DFT results

An O atom (bonded to 1 In, 1 Ga and 1 Zn; 3.32 Å from the defect) at interstitial H (charge -1; as a hydroxyl; nearest metals Zn at 2.4 Å, Ga at 2.5 Å, Ga at 2.5 Å, In at 2.7 Å and Zn at 3.2 Å) in non-crystalline InGaZnO₄ was studied in LAK on r2SCAN geometries (remark: such values missed their lab check; a learned potential made the glass; metals trap two of the electrons, and in HSE06 such forms are almost never as stable as charge +1; includes a lasting rearrangement of the glass), where its nuclear quadrupole coupling constant C_Q of ¹⁷O equals 4.34 MHz.